Calculated properties

With r2SCAN+rVV10, we obtain for the band of the O-H stretch of hydrogen-bonded OH bonded to Si (mixed with the O-H stretch of weakly hydrogen-bonded OH bonded to Si; the higher in wavenumber of 2 such; one mode per cell) at the reacting site before the step O-H* + O-Si(nPr)Cl2* → (O)2Si(nPr)Cl* + HCl (earlier: Si(nPr)Cl3 binds at O-H and loses Cl as HCl) on amorphous SiO$_2$ with 4.1 OH/nm² (1.5 nm² cell) (remark: such values missed their lab check in r2SCAN+rVV10; one small patch, and a learned potential made the glass) a band position (harmonic approximation) of 3732 1/cm and a harmonic vibrational frequency upon H-to-D isotopic substitution of 2717 1/cm.